With optB86b-vdW, we obtain for Nb3Si2Se6F6 (P321) an E_exf of 7.9 meV/Å².
With r²SCAN+rVV10, we obtain for AsS2 (C222_1, no. 20) a net spin moment of 0.00 Bohr magnetons per atom.
Calculations on PbLa31O32Se8S16 (Pmm2) with r2SCAN meta-GGA yield an atomic volume of 20.5 Å³ per atom.
With r²SCAN+rVV10, we obtain for CoAlSi2Te6 (R3, no. 146) an atomic volume of 27.2 Å³ per atom.